Calculations on Al2La [Fd-3m] with r2SCAN + defect scattering theory (remark: not checked against measurements; this defect holds the excess only above a site fraction of about 3e-05 at 400 °C) yield a residual resistivity increase per atomic percent of excess Al in the dilute limit, with Al antisites displaced off-centre from the La site accommodating the off-stoichiometry of 38.1 μΩ cm.